Simulation summary

At the r2SCAN+rVV10 level, a single Cl adatom on monolayer h-BN shows a d(ad–N), shortest, most stable site of 2.54 angstrom, an elevation above the unadsorbed surface's outermost atom at the energetically lowest site of 2.57 angstrom, a Bader charge in the ground-state adsorption site of -0.30 e and an abs(m<sub>s</sub>) of the adatom from Hirshfeld partitioning, lowest-energy adsorption site of 0.64 Bohr magnetons.